Computed values

When the reaction Si-N + CH3OH → Si-OCH3 + H-N of one molecule with one Si-N bond in a-SiN:H ([H] = 20 at.%, cell composition Si44N62H26) (at one 1.76 Å bond picked as typical, with the attacked Si bonded to 4 N, and the leaving N to 1 H and 2 Si at angles of 103° and 121° to the bond, with the molecule beside it, before it reacts) is calculated with r2SCAN+rVV10 (remark: the glass is a bond-switching model; other bonds change too), the r(Si_attacked–N_leaving) is 1.80 Å, the distance between the attacked Si and the O of the molecule is 4.07 Å, the O(molecule)–H(transferred) distance is 1.05 Å and the N(leaving)–H(transferred) distance is 1.62 Å.

We ran optB88-vdW//rev-vdW-DF2 on the surface dissociation step NHNH(ad) → 2 NH(ad) on molybdenum(321) (remark: the same calculation in rev-vdW-DF2 missed its lab check) and found that its activation energy from the adsorbed reactant is 0.16 eV and its transition-state energy relative to the gas-phase reactant is -3.38 eV.